| formula | symmetry | method | ΔE to next VB (same spin) [eV] |
|---|---|---|---|
| Sm3FeAlS7 | P63 | DFT-r2SCAN | 0.80 |